DD-RSH-CAM gives sodium replacing tungsten in 2H-WSe2 (space group P63/mmc) a distance from the Na atom to its nearest neighbour, Se (charge 0) of 2.65 Å, a displacement of the Na atom from the lattice site (charge 0) of 0.05 Å, a distance from the Na atom to its nearest neighbour, Se (charge -1) of 2.65 Å, a displacement of the Na atom from the lattice site (charge -1) of 0.09 Å, a distance from the Na atom to its nearest neighbour, Se (charge -2) of 2.65 Å and a displacement of the Na atom from the lattice site (charge -2) of 0.04 Å.
DD-RSH-CAM predicts that sodium at an interstitial site in cadmoselite (CdSe) has a distance from the Na atom to its nearest neighbour, Se (charge +1) of 2.86 Å.